Calculated properties

## Sc5Co2Ir (I4/mcm, #140)
r2SCAN results
log moment slope with log volume: 4.85
hydrostatic bulk modulus: 97.0 GPa

## Ti2MnCoRh2Al2 (P-4m2, #115)
r2SCAN results
log moment slope with log volume: 1.48
hydrostatic bulk modulus: 146 GPa

## Sr2LaCoMnO7 (Cm)
r²SCAN+U results
log moment slope with log volume: 0.90
hydrostatic bulk modulus: 150 GPa

## Pd5Pt2Ag2 (P-1, #2)
r2SCAN results
log moment slope with log volume: 2.93
hydrostatic bulk modulus: 179 GPa

## Sc4MgFe (F-43m, #216)
r2SCAN results
log moment slope with log volume: 1.41
hydrostatic bulk modulus: 56.6 GPa

## Co5Ge (Cmmm)
r2SCAN results
log moment slope with log volume: 0.62
hydrostatic bulk modulus: 180 GPa

## V3Fe2Pt3 (Immm, #71)
r2SCAN results
log moment slope with log volume: 1.40
hydrostatic bulk modulus: 187 GPa

## BaCr2S3 (Cmcm, #63)
r2SCAN results
log moment slope with log volume: 0.68
hydrostatic bulk modulus: 34.8 GPa

## HoCo3Ga2 (P6/mmm)
r2SCAN results
remark: 4f moments left out
log moment slope with log volume: 1.47
hydrostatic bulk modulus: 134 GPa

## FeNiPdPt (I-4m2)
r2SCAN results
log moment slope with log volume: 0.47
hydrostatic bulk modulus: 207 GPa

## La2MnGe4 (Amm2, #38)
r2SCAN results
log moment slope with log volume: 0.45
hydrostatic bulk modulus: 70.2 GPa

## Ba2Fe2Si2C (C2/m)
r2SCAN results
log moment slope with log volume: 1.91
hydrostatic bulk modulus: 43.1 GPa

## TaNi4B2 (Cmmm)
r2SCAN results
log moment slope with log volume: 11.3
hydrostatic bulk modulus: 269 GPa

## Fe4AuAl5 (P4/mmm, #123)
r2SCAN results
log moment slope with log volume: 2.22
hydrostatic bulk modulus: 121 GPa

## VCoRhGa (F-43m)
r2SCAN results
log moment slope with log volume: 0.29
hydrostatic bulk modulus: 212 GPa

## Sc6In2N (Fm-3m)
r2SCAN results
log moment slope with log volume: 1.20
hydrostatic bulk modulus: 80.8 GPa